Computed values

Compound & Space group & Functional & Heat of formation [eV per atom] & measured \\
\hline
Sn2GeI6 & R-3 & r2SCAN+rVV10 & -0.45 & - \\
trigonal CaGe2S2 & P-3m1 & r2SCAN+rVV10 & -1.03 & - \\
TiO2 & Pn-3m & r2SCAN+rVV10 & -3.14 & TiO2 (phase not stated): formation enthalpy = -3.246 eV/atom (298.15 K) \\
hexagonal HfTaIr6B8 & P-6 & r2SCAN meta-GGA & -0.45 & - \\
cubic LaPt3Se4 & Pm-3n & r2SCAN+rVV10 & -0.89 & - \\
tetragonal TiW2 & I4/mmm & r2SCAN meta-GGA & -0.03 & - \\
Hf3TaC2N2 & R-3m & r2SCAN meta-GGA & -1.43 & - \\
monoclinic Pr8Ni4O17 & C2 & r2SCAN+U & -2.85 & - \\
GaAl3B4 & R-3m & r2SCAN meta-GGA & 0.00 & - \\
rhombohedral Na2LiC16Te & R-3m & r2SCAN meta-GGA & -0.15 & - \\
RbAlSi7P2 & P21/m & HSE06 hybrid DFT & -0.20 & - \\
YBeVO4 & Pnma & r2SCAN meta-GGA & -3.18 & - \\
orthorhombic Si3P3H & Pnma & r2SCAN meta-GGA & -0.12 & - \\
alpha-beryllium hydride & - & HSE06 hybrid DFT & -0.08 & BeH2 (phase not stated): formation enthalpy = -4.6 kcal/mol (298.15 K) \\
W3FeB3 & Cmcm & r2SCAN meta-GGA & -0.37 & - \\
Ac4SbS3 & I4/mmm & r2SCAN meta-GGA & -2.04 & - \\